DFT results

According to r²SCAN+rVV10, polar orthorhombic (Pca21) ZrO$_{2}$ with Sc on 6.25% of the cation sites and compensating vacancies on 1.56% of the O sites (epitaxially strained to the (111) plane of the polar phase at -1% biaxial strain, in its own lowest-energy orientation, single Zr$_{30}$Sc$_{2}$O$_{63}$ SQS) has an ECN(Sc) of 6.3, a mean bond length at Sc sites of 2.132 Å, an ECN(Zr) of 6.7, a mean bond length at Zr sites of 2.137 Å, an ECN(O) of 3.4 and a mean bond length at O sites of 2.135 Å.

According to r²SCAN+rVV10, monoclinic (P21/c) Hf0.5Zr0.5O2 with Sc on 6.25% of the cation sites and compensating vacancies on 1.56% of the O sites (clamped to the polar phase's (001) plane at -3% biaxial strain, in its own lowest orientation, one quasi-random Hf15Zr15Sc2O63 cell) has an ECN(Sc) of 6.1, a mean bond length at Sc sites of 2.101 Å, an ECN(Hf) of 6.6, a mean bond length at Hf sites of 2.097 Å, an ECN(Zr) of 6.5 and a mean bond length at Zr sites of 2.109 Å.